* Si28B6P4O75 model of BPSG with three B and two P for every 14 Si, reaction Si-O + H2O → Si-OH + H-O of one molecule with one Si-O bond, attack on Si bonded to 4 O, cleaving one typical 1.62 Å bond to O that bridges 2 Si at 143°: transition-state theory on r²SCAN+rVV10 (remark: not checked against measurements; the glass is a bond-switching model; rough, as the saddle's unstable mode wasn't resolved; no tunnelling or back reaction) log10(A/s⁻¹) at 25 °C (ZPE term included in A) 12.5, decadic logarithm of the rate coefficient in s⁻¹ for a molecule in the site neighbouring the bond at 400 °C -0.2, decadic logarithm of the rate in s⁻¹, normalised per bond, with the dissolved molecules in equilibrium with 1 bar of gas at 400 °C -5.4, log10(A/s⁻¹) at 400 °C (ZPE term included in A) 12.0, decadic logarithm of the rate coefficient in s⁻¹ for a molecule in the site neighbouring the bond at 900 °C 4.8, decadic logarithm of the rate in s⁻¹, normalised per bond, with the dissolved molecules in equilibrium with 1 bar of gas at 900 °C -1.0